First-principles data

| formula | case | method | remark | distance of the departing oxygen atom from the attacked yttrium atom [Å] | Y(attacked)–O(molecule) distance [Å] | r(O_mol···H_transferred) [Å] | separation between the departing oxygen and the hydrogen being transferred [Å] |
|---|---|---|---|---|---|---|---|
| amorphous Y2Si2O7 | reaction Y-O + H2O → Y-OH + H-O of one molecule with one Y-O bond, at one 2.26 Å bond picked for a low product, with the attacked Y bonded to 8 O, and the leaving O to 1 Si and 2 Y at angles of 98° and 141° to the bond, with the molecule beside it, before it reacts | r²SCAN+rVV10 | a learned potential made the glass; other bonds change too | 2.31 | 2.43 | 0.98 | 3.18 |